| crystal | space group | case | functional | remark | result |
|---|---|---|---|---|---|
| Hf1 N1 | Fm-3m, no. 225 | Nb diffusion by exchange with a vacancy, substitutional on the Hf site, paired with V_Hf | r²SCAN | - | Bader charge on Nb in the most stable configuration 1.45 e; μ(Nb) in the lowest-energy state 0 Bohr magnetons; relaxation volume in the lowest-energy state -4.2 Å^3; minimum Nb-N distance in the ground state 2.27 Å |
| Mo1 Si2 | I4/mmm, no. 139 | Nb diffusion by exchange with a vacancy, substitutional on the Mo site, paired with V_Mo | r²SCAN | a structure wasn't relaxed in its final electronic state | QTAIM (Bader) net atomic charge of Nb at the saddle point 0.77 e; Nb magnetic moment at the saddle point 0 Bohr magnetons; relaxation volume ΔV_rel at the transition state 10.8 Å^3; closest Nb-Si contact in the saddle-point configuration 2.52 Å; closest Nb-Mo contact in the saddle-point configuration 3.21 Å |
| Ti2AlN | P63/mmc | Nb migration by the vacancy mechanism, on Al's site, paired with a vacancy of Al | r²SCAN | - | Bader charge on Nb in the most stable configuration -0.83 e; μ(Nb) in the lowest-energy state 0.01 Bohr magnetons; relaxation volume in the lowest-energy state 2.6 Å^3; minimum Nb-Ti distance in the ground state 2.83 Å; minimum Nb-Al distance in the ground state 2.95 Å |
| Mo1 N1 | Pnma, no. 62 | migration of the Nb interstitial, b < c < a | r²SCAN | - | QTAIM (Bader) net atomic charge of Nb at the saddle point 1.79 e; Nb magnetic moment at the saddle point 0 Bohr magnetons; relaxation volume ΔV_rel at the transition state 26.6 Å^3; closest Nb-N contact in the saddle-point configuration 2.12 Å; closest Nb-Mo contact in the saddle-point configuration 2.70 Å |
| monoclinic ZrO2 | - | (Cl_O–Nb_Zr) defect complex, charge -2, on the O site with 3 Zr at 2.05 to 2.16 Å, atom: Nb with 5 O at 2.03 to 2.25 Å, 1 Cl at 2.46 Å and 1 Zr at 2.74 Å, part of the defect | r²SCAN | - | QTAIM atomic charge of Nb in the ground state 1.62 e |
| Al1 Ru1 | Pm-3m, no. 221 | Nb diffusion by exchange with a vacancy, starting from Nb_Ru + V_Ru, lowest-energy pair with Nb moved to the Al site | r²SCAN | - | QTAIM (Bader) net atomic charge of Nb at the saddle point 1.08 e; Nb magnetic moment at the saddle point 0 Bohr magnetons; relaxation volume ΔV_rel at the transition state 11.3 Å^3; closest Nb-Ru contact in the saddle-point configuration 2.39 Å; closest Nb-Al contact in the saddle-point configuration 2.81 Å |
| monoclinic HfO2 | - | (Nb_Hf–Sc_Hf) defect complex, charge 0, atom: Nb with 7 O at 1.88 to 2.28 Å, part of the defect | r²SCAN | - | QTAIM atomic charge of Nb in the ground state 2.82 e |